Computed values

Crystal & Symmetry & lab value & Functional & Result \\
\hline
TcRb2Cl5F & I4mm, no. 107 & - & r2SCAN+rVV10 & volume per atom 25.8 Å³/atom \\
Fe4Te3Se & Imm2 & - & r2SCAN+rVV10 & Fe 3d projected DOS at the Fermi level (states/eV per Fe atom) 0.11; Te 5s projected DOS at the Fermi level (states/eV per Te atom) 0.002; Te 5p projected DOS at the Fermi level (states/eV per Te atom) 0.11; Se 4p projected DOS at the Fermi level (states/eV per Se atom) 0.023 \\
GaBi (gallium bismuthide) & C2/m, no. 12 & - & r2SCAN+rVV10 & 44 component of the elastic stiffness tensor in Voigt notation 2.8 GPa; 55 component of the elastic stiffness tensor in Voigt notation 4.9 GPa; 66 component of the elastic stiffness tensor in Voigt notation 9.3 GPa; 15 component of the elastic stiffness tensor in Voigt notation 7.6 GPa; 25 component of the elastic stiffness tensor in Voigt notation -0.8 GPa; 35 component of the elastic stiffness tensor in Voigt notation -6.9 GPa \\
Rb3MgCd2F9 & P-3m1 & - & r2SCAN & Bader volume averaged over Rb sites 23.8 Å³; Bader volume averaged over Mg sites 4.5 Å³; Bader volume averaged over Cd sites 13.6 Å³; Bader volume averaged over F sites 14.8 Å³ \\
C10H18CaCl2F2N2O4 & P21, no. 4 & - & r2SCAN+rVV10 & formation energy relative to the convex hull 206 meV atom⁻¹; cohesive energy (E_coh) 4.45 eV/atom; crystallographic density D_x 1.51 g/cc \\
AuAg2GeSe4 & I-4, no. 82 & - & r2SCAN+rVV10 & distance between the nearest germanium and selenium atoms 2.39 angstrom; distance between the nearest gold and selenium atoms 2.56 angstrom; distance between the nearest silver and selenium atoms 2.59 angstrom \\
CeCu2Si2 & I4/mmm & bulk modulus 120 GPa & r2SCAN & modulus of rigidity (G) 77.6 GPa; tensile modulus 190 GPa; Poisson's ratio 0.22; crystallographic density D_x 6.55 g/cc; bulk modulus B 113 GPa; universal elastic anisotropy (A_U) 0.14 \\
Ir3Gd11Br15 & P63/m, no. 176 & - & r2SCAN+rVV10 & calculated bandgap 0.28 eV \\
C6H6AgN3O4 & P21/c, no. 14 & - & r2SCAN + SOC & valence-band spin splitting 0.00 meV; spin-splitting coefficient α_VB 0.00 eV Å; SOC-induced conduction-band spin splitting 0.00 meV; k-linear conduction-band spin-splitting coefficient 0.00 eV Å \\
Sn2CaBa2Sb4 & C2/m, no. 12 & - & r2SCAN+rVV10 & Bader volume averaged over Ba sites 30.1 Å³; Bader volume averaged over Ca sites 15.8 Å³; Bader volume averaged over Sn sites 28.3 Å³; Bader volume averaged over Sb sites 42.9 Å³ \\
GaRh2La2 & C2/c, no. 15 & - & r2SCAN & mean Bader charge on lanthanum atoms 1.33 e; mean Bader charge on rhodium atoms -1.19 e; mean Bader charge on gallium atoms -0.28 e \\
FeCrB3 & Cmcm, no. 63 & - & r2SCAN & magnetic moment per atom 0.00 μB/atom \\
AlNiFeV & F-43m, no. 216 & - & r2SCAN & distance between the nearest iron and aluminum atoms 2.49 angstrom; distance between the nearest vanadium and iron atoms 2.49 angstrom; distance between the nearest vanadium and nickel atoms 2.49 angstrom \\
WOs3K2O12 & Cm, no. 8 & - & r2SCAN shifted to the HSE06 gap & index of refraction at 589 nm along a principal axis tilted 8° from a 2.42; index of refraction for b-polarized light (589 nm) 1.89; index of refraction at 589 nm almost perpendicular to the ab-plane 2.17 \\
C5H12ClNO & P21/c & - & r2SCAN+rVV10 shifted to the HSE06 gap & refractive index (589 nm, 19° from c) 1.60; index of refraction for b-polarized light (589 nm) 1.63; index of refraction at 589 nm along a principal axis tilted 25° from a 1.66 \\
Al4Au5Cu & Immm, no. 71 & - & r2SCAN & imaginary dielectric function ε_2 (interband only) at 0.5 eV 61; imaginary dielectric function ε_2 (interband only) at 0.75 eV 42; imaginary dielectric function ε_2 (interband only) at 1 eV 28; imaginary dielectric function ε_2 (interband only) at 1.25 eV 26; imaginary dielectric function ε_2 (interband only) at 1.5 eV 24; imaginary dielectric function ε_2 (interband only) at 2 eV 20 \\
In2AgPo3At & Cm, no. 8 & - & r2SCAN+rVV10 & distance between the nearest silver and polonium atoms 2.79 angstrom; distance between the nearest indium and polonium atoms 2.87 angstrom; distance between the nearest indium and astatine atoms 2.89 angstrom \\
Al3Pd2Ti & P4/mmm, no. 123 & - & r2SCAN & density of electronic states at ε_F 0.38 per eV per atom \\
ScTl2RbF6 & P21/c, no. 14 & - & r2SCAN & mean Bader charge on rubidium atoms 0.90 e; mean Bader charge on thallium atoms 0.87 e; mean Bader charge on scandium atoms 2.23 e; mean Bader charge on fluorine atoms -0.81 e \\
HfCe3K3Se8 & R-3m, no. 166 & - & r2SCAN+rVV10 & ΔH_f -1.91 eV/atom \\
ordered Ta2.5Nb0.5Sn & P-4m2, no. 115 & - & r2SCAN & Bader volume averaged over Ta sites 17.8 Å³; Bader volume averaged over Nb sites 16.7 Å³; Bader volume averaged over Sn sites 21.4 Å³ \\
In2Mn3Br8 & C2/m, no. 12 & - & r2SCAN+U+rVV10 & Bader volume averaged over Mn sites 12.3 Å³; Bader volume averaged over In sites 32.7 Å³; Bader volume averaged over Br sites 36.4 Å³ \\
NaInW2O8 & P2/c & - & r2SCAN & ratio of bulk to shear moduli (K/G) 2.05; longitudinal sound velocity v_L 4.67 km/s; transverse sound velocity 2.54 km/s; v_m 2.83 km/s; Debye temperature θ_D 365 K; lower limit of lattice thermal conductivity 1.0 W/m-K \\
AlCuAu2 & P4/mmm, no. 123 & - & r2SCAN & density of electronic states at ε_F 0.25 per eV per atom \\